{"compound": "m-HfO2(-111) fluorinated to 18.3 F atoms/nm²", "system": "one impact of a neutral 25 eV Ar atom, incident along the normal, on a line that passes 1.14 Å from F 1.0 Å above the top and 1.30 Å from Hf 0.5 Å below the top, slab at 0 K, at the moment of the greatest force on the projectile", "method": "RPBE on r2SCAN geometries", "remark": "not checked against measurements; one trajectory, not a mean", "potential energy change ΔE_pot from the resting slab and far-off projectile [eV]": 6.24}
{"compound": "clean W(100)", "system": "one impact of a neutral 25 eV He atom, incident along the normal, on a line that passes 1.29 Å from W at the top and 1.64 Å from W at the top, slab at 0 K, at the moment of the greatest force on the projectile", "method": "r2SCAN+rVV10 on r2SCAN geometries", "remark": "not checked against measurements; one trajectory, not a mean", "potential energy change ΔE_pot from the resting slab and far-off projectile [eV]": 18.15}
{"compound": "clean Pt(111)", "system": "one impact of a neutral 6.8 eV Xe atom, incident at 45° from the normal, on a line that passes 1.61 Å from Pt at the top and 0.84 Å from Pt at the top, slab at 0 K, at the moment of the greatest force on the projectile", "method": "r2SCAN+rVV10 on r2SCAN geometries", "remark": "not checked against measurements; one trajectory, not a mean", "potential energy change ΔE_pot from the resting slab and far-off projectile [eV]": 1.92}
{"compound": "bare Si(100) p(2x2) slab with tilted dimers", "system": "one impact of a neutral 25 eV He atom, incident along the normal, on a line that passes 1.79 Å from Si at the top and 0.84 Å from Si 1.4 Å below the top, slab at 0 K, at the moment of the greatest force on the projectile", "method": "r²SCAN", "remark": "not checked against measurements; one trajectory, not a mean", "potential energy change ΔE_pot from the resting slab and far-off projectile [eV]": 16.94}